Computed values

| compound | symmetry | system | functional | remark | energy of formation [eV] |
|---|---|---|---|---|---|
| trigonal Mg₃RuZn₈ | P3m1, #156 | neutral Mg vacancy (next to 4 Mg and 12 Zn), 36-atom simulation cell, with respect to the elemental phases | PBEsol | - | 1.4 |
| ZrNbN2 | P63mc | neutral Zr-on-Nb antisite, 32-atom cell, from the pure elements | r2SCAN | - | -1.5 |
| tetragonal LaPdZnGe₂ | I4̄m2, #119 | neutral antisite Zn on the Pd sublattice, 25-atom simulation cell, with respect to the elemental phases | PBEsol | - | 1.2 |
| VHfTaC3 | P3m1 | neutral Ta-on-V antisite (site 2 of 2), 48-atom cell, from the pure elements | MACE-MPA-0 (machine-learned potential) | - | -0.9 |
| rhombohedral NaSr₃Be₃B₃O₉F₄ | R3m, #160 | neutral F interstitial, 46-atom simulation cell, with respect to the elemental phases | SevenNet-l3i5 (machine-learned potential) | - | -1.1 |
| Ca2TeO5 | C2/c | neutral Te-on-Ca antisite, 32-atom cell, from the pure elements | BEEF-vdW | doubtful: it includes the strain energy of another functional's geometry | 6.6 |
| orthorhombic Mg₂PbSnSe₄ | Pmm2, #25 | neutral Se vacancy (site 1 of 4), 32-atom simulation cell, with respect to the elemental phases | HSE06 | - | 3.0 |
| tetragonal NaBa₄CuC₂O₁₀ | I4̄2m, #121 | neutral O vacancy (site 1 of 3), 36-atom simulation cell, with respect to the elemental phases | MS-B86bl | doubtful: it includes the strain energy of another functional's geometry | 4.4 |